At the r2SCAN and HSE06 level, GdLuO3 [Pnma] shows a ν of the strongest IR band of 340 cm-1, a maximum IR mode intensity of 738 km/mol, a total IR intensity of 4296 km/mol and a largest ωLO among the polar modes of 644 cm-1.

According to r2SCAN+rVV10 and r2SCAN, Ba2TiS4 [Pnma, No. 62] has a ν of the strongest IR band of 461 cm-1, a maximum IR mode intensity of 620 km/mol, a total IR intensity of 2692 km/mol and a largest ωLO among the polar modes of 505 cm-1.